Calculated properties

Q: What does HSE06 give for rock-salt YSb (Fm-3m, cubic)?
A: The calculated energy gap is 0.00 eV.